Computed values

| compound | space group | system | functional | remark | computed band gap [eV] | expt. |
|---|---|---|---|---|---|---|
| Mo5VTiTa | I4mm, #107 | - | r2SCAN+SOC | - | 0.00 | - |
| C10H8Br2F2Sb2Pt | P-1, #2 | - | DFT (LDA) | - | 0.20 | - |
| LaSiBi2 | P4/mmm, #123 | using the LaGeBi2 cell parameters | hybrid DFT (HSE06) | - | 0.00 | - |
| MnPb2NSb | P4/mmm, #123 | using the Pb2CaNSb cell parameters | DFT (r2SCAN) | - | 0.00 | - |
| ordered Mg0.4Zn0.6S0.4Te0.6 | R3m, #160 | - | DFT (PBEsol) | - | 0.63 | - |
| Ag2Cu2O3 | I41/amd | - | mBEEF | doubtful: the gap is so narrow that the bands may be crossed or inverted | 0.13 | Ag2Cu2O3 (I41/amd): optical gap 2.2 eV (direct, RF sputtered film) |
| Al2InAg3Se6 | I-4, #82 | under an applied pressure of 2 GPa | hybrid DFT (HSE06) | - | 1.88 | - |
| KBrCl6 | C2/m | - | hybrid DFT (HSE06) | - | 3.14 | - |